First-principles data

H_i near the interface of nitrided SiO2 with polar-face 4H-SiC, Si-face 4H-SiC(0001) with nitrided SiO2, in the amorphous SiO2 1.1 Å from interface 1, coordinated to 1 C at charge +2 and 1 Si at charge -1; HSE (remark: one site in one model; this method missed its lab check); isotropic C-13 hyperfine coupling of the atom with the largest spin density, charge state +2: 71.4 MHz